DFT results

We ran r²SCAN-D4/SMD//B3LYP-D4 with no outer waters on the aqueous conversion of [La(SO4)(H2O)8]⁺ (capped square antiprismatic, singlet, ligand bound by 1 sulfuryl O) to [La(SO4)(H2O)7]⁺ (square antiprismatic, singlet, ligand bound by 1 sulfuryl O) (balanced by liquid water; ligand, in any protonation state: sulfate) (remark: not checked against measurements) and found that its standard Gibbs energy change at 25 °C is -3.8 kJ/mol.